{"compound": "ferroelectric Pca2_1 Hf0.5Zr0.5O2(001) film sandwiched between Mo(110) electrodes under short-circuit conditions", "system": "8 cation planes thick, ordered alloy, bcc Mo strained to fit the film, abrupt single-domain model, polarization counted from cubic fluorite, with Sc in place of all the outermost cations and 1/2 O removed for each outermost cation at its top interface, at the bottom electrode", "method": "PBEsol on r2SCAN+rVV10 geometries", "remark": "the same calculation in r2SCAN+rVV10 missed its lab check; includes any change in the interface's bonding", "switching-induced shift of the electron injection barrier (P away from minus toward the electrode) [eV]": 0.00}
{"compound": "ferroelectric Pca2_1 Hf0.5Zr0.5O2(001) film sandwiched between W(110) electrodes under short-circuit conditions", "system": "8 cation planes thick, ordered alloy, bcc W strained to fit the film, abrupt single-domain model, polarization counted from cubic fluorite, with Sc in place of all the outermost cations and 1/2 O removed for each outermost cation at its top interface, at the bottom electrode", "method": "RPBE on r2SCAN+rVV10 geometries", "remark": "the same calculation in r2SCAN+rVV10 missed its lab check; includes any change in the interface's bonding", "switching-induced shift of the electron injection barrier (P away from minus toward the electrode) [eV]": -0.60}